Simulation summary

According to r2SCAN+rVV10, the neutral V_Mg defect (site 3 of 5) in Mg₁₄AgIn (P4/mmm, no. 123) (relative to the pure elements, supercell of 32 atoms) (remark: doubtful: it includes the strain energy of another functional's geometry) has a ΔE_f of 0.78 eV.
According to PET-OMAD-S (machine-learned potential), a neutral Si vacancy in YRh4Si2 (P42/mnm) (28-atom cell, from the pure elements) has a ΔE_f of 3.66 eV.
According to HSE06, a neutral Si-on-Ge antisite (site 4 of 7) in Ge7Si3 (Cm) (30-atom cell, Si-rich) (remark: doubtful: it includes the strain energy of another functional's geometry) has a ΔE_f of 0.03 eV.
At the r2SCAN+rVV10 level, a neutral O vacancy (next to 1 Ni and 2 Ti) in NiTi2O5 (Cmcm) (48-atom cell, from the pure elements) (remark: doubtful: the cell isn't fully relaxed) shows a ΔE_f of 5.31 eV.
At the LDA level, the neutral V_Si defect (next to 4 Ge) in ordered Ge₃.₅Si₂.₅C (R3m, no. 160) (relative to the pure elements, supercell of 42 atoms) (remark: doubtful: it includes the strain energy of another functional's geometry) shows a ΔE_f of 1.40 eV.
According to LDA, the neutral Te_Ca defect in Ca₃LaY₃Te₈ (R3̄m, no. 166) (relative to the pure elements, supercell of 30 atoms) (remark: doubtful: the cell, or its vacuum, may be too small for this result) has a ΔE_f of 3.50 eV.
According to rVV10, the neutral Fᵢ defect in BiIn₂Sb₃Te₉ (P1, no. 1) (relative to the pure elements, supercell of 30 atoms) has a ΔE_f of -2.36 eV.
According to optB88-vdW, a neutral Rh vacancy in Rh6SnSb (Fm-3m) (32-atom cell, from the pure elements) (remark: doubtful: it includes the strain energy of another functional's geometry) has a ΔE_f of 0.90 eV.
According to rVV10, the neutral Wᵢ defect in WMo₂VSe₈ (P3m1, no. 156) (relative to the pure elements, supercell of 36 atoms) has a ΔE_f of 2.38 eV.
According to r2SCAN+D3(BJ), the neutral Oᵢ defect in SrSnO₃ (C222₁, no. 20) (relative to the pure elements, supercell of 40 atoms) has a ΔE_f of 0.17 eV.
According to r2SCAN, the neutral Ac_Cs defect in CsAcS₂ (R3m, no. 160) (relative to the pure elements, supercell of 28 atoms) has a ΔE_f of 1.72 eV.
At the r2SCAN level, the neutral V_C defect in Ti₅Al₂CN₂ (R3̄m, no. 166) (relative to the pure elements, supercell of 40 atoms) shows a ΔE_f of 3.18 eV.
According to LDA, the neutral Se_Pd defect (next to 6 Se) in Pd₃Se₄ (R3̄m, no. 166) (supercell of 28 atoms, under palladium-rich conditions) (remark: doubtful: it includes the strain energy of another functional's geometry) has a ΔE_f of 1.83 eV.
According to r2SCAN+D3(BJ)-ATM, the neutral Sc_Cu defect in ScHfCuGa (F4̄3m, no. 216) (relative to the pure elements, supercell of 32 atoms) (remark: doubtful: it includes the strain energy of another functional's geometry) has a ΔE_f of 0.65 eV.
According to LDA, the neutral V_In defect in InAl₃P₃As (Cm, no. 8) (relative to the pure elements, supercell of 48 atoms) (remark: doubtful: it includes the strain energy of another functional's geometry) has a ΔE_f of 4.59 eV.
According to PBEsol, the neutral Si_Ge defect (site 6 of 7) in ordered Sn₀.₅Ge₀.₄₃₇₅Si₀.₀₆₂₅ (P3m1, no. 156) (relative to the pure elements, supercell of 48 atoms) has a ΔE_f of 0.22 eV.
At the r2SCAN level, the neutral Al_Pt defect in PtNi₃Al₄ (I4/mmm, no. 139) (relative to the pure elements, supercell of 32 atoms) shows a ΔE_f of 2.48 eV.
According to SG4, the neutral Te_Se defect (site 2 of 5) in ordered CdSe₀.₈₇₅Te₀.₁₂₅ (Pm, no. 6) (relative to the pure elements, supercell of 32 atoms) (remark: doubtful: it includes the strain energy of another functional's geometry) has a ΔE_f of 0.35 eV.
According to PBEsol, a neutral Er vacancy in ErPd3S4 (Pm-3n) (32-atom cell, from the pure elements) has a ΔE_f of 5.55 eV.
At the HSE06 level, the neutral V_Ir defect in LaIrAs₂ (R3̄m, no. 166) (relative to the pure elements, supercell of 32 atoms) (remark: doubtful: it includes the strain energy of another functional's geometry) shows a ΔE_f of 3.83 eV.
At the PBEsol level, a neutral Cu vacancy (next to 12 Cu, 1 La and 1 Ni) in LaNiCu11 (P-1) (26-atom cell, from the pure elements) shows a ΔE_f of 1.04 eV.
At the PBEsol+D3(BJ)-ATM level, the neutral Hᵢ defect in SrPtO₃ (Cmcm, no. 63) (relative to the pure elements, supercell of 30 atoms) shows a ΔE_f of 0.57 eV.
According to vdW-DF3-opt1, a neutral Sc-on-Zn antisite (site 1 of 2) in Sc4Zn3Al (R-3m) (32-atom cell, from the pure elements) (remark: doubtful: it includes the strain energy of another functional's geometry) has a ΔE_f of 1.79 eV.
According to r2SCAN+SOC, a neutral Pt vacancy in MgZr2Pt2 (P4/mbm) (30-atom cell, from the pure elements) (remark: doubtful: it includes the strain energy of another functional's geometry) has a ΔE_f of 2.90 eV.